optB86b-vdW run on Pb2Sn2SeS2Te (Pmmm) (remark: doubtful: the cell and its end members may not have kept one structure) finished: mixing enthalpy with respect to Pmmm Pb2Sn2Se3Te and Pmmm Pb2Sn2S3Te = 11.41 meV atom⁻¹